Computed values

| Compound | Space group | Case | Method | Remark | Result |
|---|---|---|---|---|---|
| CuZnP₂O₇ | C2 | O-site N (NO) (site 1 of 4), substitution level 1/28 | DFT-r2SCAN | - | total spin magnetic moment of the cell 5 μB; maximum site-projected spin moment 0.754 μB |
| Ra₂ScCuO₄ | P4/mmm | Sc-site Ti (TiSc), substitution level 1/4 | DFT-PBEsol | - | total spin magnetic moment of the cell 0.926 μB; maximum site-projected spin moment 0.083 μB |
| Ag₆SiSO₈ | I4₁/amd | Ag-site Se (SeAg) (5-fold site), substitution level 1/12 | DFT-PBEsol | - | total spin magnetic moment of the cell 0.996 μB; maximum site-projected spin moment 0.212 μB |
| L12 Pd3Sn | Pm-3m | Mg substituting for Sn, 1 in 8 | DFT (LDA) | doubtful | total spin magnetic moment of the cell 0.000 μB |
| scandium aluminate perovskite | Pnma | O-site C (CO) (site 1 of 2), with 8.33% carbon | optB88-vdW | - | total spin magnetic moment of the cell 1.999 μB; maximum site-projected spin moment 0.722 μB |
| Ba₂BiTaO₆ | R-3 | Ta-site Li (LiTa), substitution level 1/4 | AK13 | - | total spin magnetic moment of the cell 1.926 μB; maximum site-projected spin moment 0.200 μB |
| BiGaO₃ | Pcca | Bi-site Zr (ZrBi), substitution level 1/8 | r2SCAN+D3(BJ) | - | total spin magnetic moment of the cell 1 μB; maximum site-projected spin moment 0.116 μB |
| Ba4SiGe | R-3m | neutral Ba vacancy (next to 3 Ge and 1 Si), 24-atom cell | DFT-r2SCAN | doubtful: the moment doesn't fit the electron count, so bands are partly filled on this k-mesh | total spin magnetic moment of the cell 0.663 μB; maximum site-projected spin moment 0.072 μB |